At the r2SCAN meta-GGA level, Th2RuIr3Si4 (P-4m2) shows a R at λ = 450 nm of 47 %, a R at λ = 550 nm of 45 %, a R at λ = 633 nm of 46 % and a R at λ = 650 nm of 47 %.
According to r2SCAN meta-GGA, Mg2IrPt (P4/mmm) has a R at λ = 450 nm of 60 %, a R at λ = 550 nm of 67 %, a R at λ = 633 nm of 65 % and a R at λ = 650 nm of 65 %.
At the r2SCAN meta-GGA level, MgAg6Au5 (C2/m) shows a R at λ = 450 nm of 52 %, a R at λ = 550 nm of 87 %, a R at λ = 633 nm of 91 % and a R at λ = 650 nm of 91 %.
According to r2SCAN meta-GGA, PtGa (Pnma) has a R at λ = 450 nm of 52 %, a R at λ = 550 nm of 51 %, a R at λ = 633 nm of 52 % and a R at λ = 650 nm of 52 %.
At the r2SCAN meta-GGA level, CaAuIn5 (P4/mmm) shows a R at λ = 450 nm of 66 %, a R at λ = 550 nm of 72 %, a R at λ = 633 nm of 73 % and a R at λ = 650 nm of 73 %.
At the r2SCAN meta-GGA level, Hf3Nb2B6 (Cmmm) shows a R at λ = 450 nm of 46 %, a R at λ = 550 nm of 45 %, a R at λ = 633 nm of 44 % and a R at λ = 650 nm of 44 %.
According to r²SCAN+rVV10, La6SiAs2S3 (C2/m) has a R at λ = 450 nm of 29 %, a R at λ = 550 nm of 26 %, a R at λ = 633 nm of 23 % and a R at λ = 650 nm of 23 %.
At the r2SCAN meta-GGA level, Sc2MgAu4Zn (R-3m) shows a R at λ = 450 nm of 39 %, a R at λ = 550 nm of 51 %, a R at λ = 633 nm of 70 % and a R at λ = 650 nm of 74 %.
At the r2SCAN meta-GGA level, Sc2PtAuGe2 (P3m1) shows a R at λ = 450 nm of 51 %, a R at λ = 550 nm of 49 %, a R at λ = 633 nm of 49 % and a R at λ = 650 nm of 48 %.
At the r²SCAN+rVV10 level, nickel diselenide (NiSe2) (P-3m1) shows a R at λ = 450 nm of 62 %, a R at λ = 550 nm of 65 %, a R at λ = 633 nm of 62 % and a R at λ = 650 nm of 62 %.
At the r2SCAN meta-GGA level, Hf3RuAl3Si2 (P-62m) shows a R at λ = 450 nm of 52 %, a R at λ = 550 nm of 51 %, a R at λ = 633 nm of 54 % and a R at λ = 650 nm of 54 %.
At the r2SCAN meta-GGA level, NbVIr6 (P-6m2) shows a R at λ = 450 nm of 64 %, a R at λ = 550 nm of 62 %, a R at λ = 633 nm of 62 % and a R at λ = 650 nm of 62 %.
At the r2SCAN meta-GGA level, Ca2Pd2Sb (C2/c) shows a R at λ = 450 nm of 46 %, a R at λ = 550 nm of 46 %, a R at λ = 633 nm of 49 % and a R at λ = 650 nm of 49 %.
At the r2SCAN meta-GGA level, ZrFe4Zn (F-43m) shows a R at λ = 450 nm of 46 %, a R at λ = 550 nm of 58 %, a R at λ = 633 nm of 55 % and a R at λ = 650 nm of 55 %.
At the r2SCAN meta-GGA level, Ca3Ir3Zn (Cmcm) shows a R at λ = 450 nm of 46 %, a R at λ = 550 nm of 49 %, a R at λ = 633 nm of 49 % and a R at λ = 650 nm of 49 %.
According to r2SCAN meta-GGA, iron platinum (FePt) (C2/m) has a R at λ = 450 nm of 58 %, a R at λ = 550 nm of 57 %, a R at λ = 633 nm of 63 % and a R at λ = 650 nm of 64 %.
According to r2SCAN meta-GGA, Ca3Ni2Ge3 (Cmcm) has a R at λ = 450 nm of 43 %, a R at λ = 550 nm of 46 %, a R at λ = 633 nm of 52 % and a R at λ = 650 nm of 52 %.
At the r2SCAN meta-GGA level, PtAg4Au (P4/mmm) shows a R at λ = 450 nm of 57 %, a R at λ = 550 nm of 67 %, a R at λ = 633 nm of 75 % and a R at λ = 650 nm of 75 %.
According to r2SCAN meta-GGA, ordered Hf1.5Zr0.5Rh (P4mm) has a R at λ = 450 nm of 51 %, a R at λ = 550 nm of 59 %, a R at λ = 633 nm of 54 % and a R at λ = 650 nm of 53 %.
According to r2SCAN meta-GGA, BaCaAgZn (F-43m) has a R at λ = 450 nm of 49 %, a R at λ = 550 nm of 43 %, a R at λ = 633 nm of 47 % and a R at λ = 650 nm of 48 %.
At the r2SCAN meta-GGA level, Ca2Ni2In (Cmmm) shows a R at λ = 450 nm of 56 %, a R at λ = 550 nm of 56 %, a R at λ = 633 nm of 59 % and a R at λ = 650 nm of 59 %.
At the r2SCAN meta-GGA level, Mg6Pt2Sn (Immm) shows a R at λ = 450 nm of 66 %, a R at λ = 550 nm of 74 %, a R at λ = 633 nm of 76 % and a R at λ = 650 nm of 75 %.
According to r2SCAN meta-GGA, V2MnAl (Immm) has a R at λ = 450 nm of 56 %, a R at λ = 550 nm of 56 %, a R at λ = 633 nm of 54 % and a R at λ = 650 nm of 54 %.
At the r2SCAN meta-GGA level, Zr4C3 (C2/m) shows a R at λ = 450 nm of 39 %, a R at λ = 550 nm of 40 %, a R at λ = 633 nm of 43 % and a R at λ = 650 nm of 43 %.
According to r2SCAN meta-GGA, Pd2Pt2Zn (Immm) has a R at λ = 450 nm of 61 %, a R at λ = 550 nm of 66 %, a R at λ = 633 nm of 70 % and a R at λ = 650 nm of 71 %.
According to r2SCAN meta-GGA, SrPd2Zn2 (I4/mmm) has a R at λ = 450 nm of 53 %, a R at λ = 550 nm of 62 %, a R at λ = 633 nm of 68 % and a R at λ = 650 nm of 71 %.
At the r²SCAN+rVV10 level, Nb2CTeSe (P3m1) shows a R at λ = 450 nm of 48 %, a R at λ = 550 nm of 41 %, a R at λ = 633 nm of 43 % and a R at λ = 650 nm of 42 %.
At the r2SCAN meta-GGA level, CsCl-type TmMg shows a R at λ = 450 nm of 52 %, a R at λ = 550 nm of 55 %, a R at λ = 633 nm of 57 % and a R at λ = 650 nm of 57 %.
At the r2SCAN meta-GGA level, Ho3Pt4 (R-3) shows a R at λ = 450 nm of 49 %, a R at λ = 550 nm of 56 %, a R at λ = 633 nm of 55 % and a R at λ = 650 nm of 56 %.
At the r2SCAN meta-GGA level, Au3Ga2Al (Pmmn) shows a R at λ = 450 nm of 71 %, a R at λ = 550 nm of 69 %, a R at λ = 633 nm of 67 % and a R at λ = 650 nm of 67 %.
At the r2SCAN meta-GGA level, CaB6 (Pm-3m) shows a R at λ = 450 nm of 36 %, a R at λ = 550 nm of 30 %, a R at λ = 633 nm of 28 % and a R at λ = 650 nm of 27 %.
At the r2SCAN meta-GGA level, EuFe2Si2 (I4/mmm) shows a R at λ = 450 nm of 43 %, a R at λ = 550 nm of 49 %, a R at λ = 633 nm of 49 % and a R at λ = 650 nm of 49 %.